Calculated properties

compound	space group	system	functional	result	experimental value
Al2Ag2La	I4/mmm, tetragonal	at 1.5 GPa	DFT-r2SCAN	mean density of states in a window of roughly ±0.2 eV centred on E_F 0.553 states/eV per atom	-
ordered W0.5Mo0.5Si0.5Ge1.5	Cm, monoclinic	-	HISS+SOC	mean density of states in a window of roughly ±0.2 eV centred on E_F 0.064 states/eV per atom	-
ordered Sr0.5Ca0.5Br	R-3m, rhombohedral	-1.5% uniaxial strain along [1-100]	DFT-HSE06	mean density of states in a window of roughly ±0.2 eV centred on E_F 0.313 states/eV per atom; average v_F 4.556 10⁵ m/s; E_strained − E_unstrained 0.586 meV per atom; axial stress under uniaxial loading (tensile positive) -0.266 GPa	-
Al5AgTaTi	P4/mmm, tetragonal	-	HLE17	mean density of states in a window of roughly ±0.2 eV centred on E_F 0.754 states/eV per atom	-
RuB	P-6m2	-	DFT-r2SCAN	mean density of states in a window of roughly ±0.2 eV centred on E_F 0.260 states/eV per atom; average v_F 7.009 10⁵ m/s	-
Heusler AlRh2Mn	-	-	DFT-PBEsol	mean density of states in a window of roughly ±0.2 eV centred on E_F 0.587 states/eV per atom; average v_F 2.026 10⁵ m/s; near-E_F spin polarization 87.80 %; largest atomic spin magnetic moment 3.344 μ_B	-
GaZn2AgBa	Imm2, orthorhombic	at 3 GPa	r2SCAN+SOC	mean density of states in a window of roughly ±0.2 eV centred on E_F 0.412 states/eV per atom	-
γ-MoC	-	+1% biaxial strain in the (10-10) plane	DFT-r2SCAN	mean density of states in a window of roughly ±0.2 eV centred on E_F 0.198 states/eV per atom; average v_F 5.720 10⁵ m/s; E_strained − E_unstrained 5.046 meV per atom; mean biaxial stress (tension positive) 7.827 GPa	-
AlZr6Mg	P4/mmm, tetragonal	-	DFT (LDA)	mean density of states in a window of roughly ±0.2 eV centred on E_F 0.834 states/eV per atom	-
Mo2Sn3Pb	Fmm2	-	PBEsol+SOC	mean density of states in a window of roughly ±0.2 eV centred on E_F 0.521 states/eV per atom	-
antiperovskite Mn4N	Pm-3m	at 3 GPa	DFT-HSE06	mean density of states in a window of roughly ±0.2 eV centred on E_F 0.526 states/eV per atom; near-E_F spin polarization -80.49 %; largest atomic spin magnetic moment 4.188 μ_B	Mn4N (Pm-3m) at ambient pressure: ordered moment 0.9 μB (for Mn, face-centre Mn site, antiparallel to corner Mn)
Pd2LaSb	R-3m, rhombohedral	-	revTPSS	mean density of states in a window of roughly ±0.2 eV centred on E_F 0.379 states/eV per atom; average v_F 6.442 10⁵ m/s	-